Within r²SCAN, τ-boride Ni$_{21}$B$_{6}$Sb$_{2}$ is found to have a magnetic moment of 0.05 μB/atom.